DFT results

[r2SCAN with HSE06 band edges] thortveitite-type Sc2Ge2O7, aluminum substitutional on germanium (remark: further charges may be stable; The perfect crystal gains by a distortion that a defect or a carrier set off in another calculation, so it is probably unstable at 0 K, and these numbers are for the undistorted form): no. of unpaired electrons for defect charge +3 = 0.00, no. of unpaired electrons for defect charge +2 = 1, no. of unpaired electrons for defect charge -1 = 0.00